First-principles data

Compound & Symmetry & Case & Method & Remark & Result \\
\hline
Nb5In & P4/mmm & (101) surface, 9.6 Å film & PBEsol & - & calculated bandgap 0.00 eV \\
As4 Rh4 Se1 Te3 & R3, no. 146 & - & SCAN0 & - & mean atomic volume 18.6 Å^3/atom \\
La5 N1 O2 S4 & P-1, no. 2 & - & AM05 & - & calculated largest eigenvalue gap in the neighborhood of the Fermi level 1.414 eV; calculated highest occupied to lowest unoccupied eigenvalue gap 1.414 eV \\
Cu2 O2 S2 Sr2 Zn1(1 0 0) slab & I4/mmm, no. 139 & slab thickness = 6.0 Å & HSE06 & - & calculated minimum direct band gap 1.608 eV \\
Cs1 Na1 Po1(1 0 0) slab & P4/nmm, no. 129 & slab thickness = 5.4 Å & TASK & - & ionization energy 2.81 eV \\
Ba4 P2 Pd1 & I-42d, no. 122 & Ir_Pd defect, 1 out of 4 & LDA & doubtful: it includes the strain energy of another functional's geometry & substitutional energy 1.59 eV \\
Mo5 S7 Se1 Te2 & Cm, no. 8 & isolated sheet, layer count 2 & r2SCAN+D3(BJ) & - & cleavage energy 0.46 J/m² \\
La1 N1 Ru2 Si2 & I4/mmm, no. 139 & - & r2SCAN & - & calculated bandgap 0.00 eV \\